Computed values

AlHCl adsorbed on Cu(111) was studied in rev-vdW-DF2, where its d(Al_ads–Cu_surf), shortest equals 2.41 Å, its d(H_ads–Cu_surf), shortest equals 1.62 Å, its Al-Cl bond length of the adsorbed species equals 2.10 Å and its Al-H bond length of the adsorbed species equals 1.81 Å.